DFT results

Q: What does PBEsol give for BaMg₂Ag₄ (I4/mmm, #139)?
A: The phonon-limited resistivity at 300 K is 16.5 μΩ cm.

Q: What does PBEsol give for CoPtSi₂ (Pmn2₁, #31)?
A: The formation energy is -0.69 eV/atom.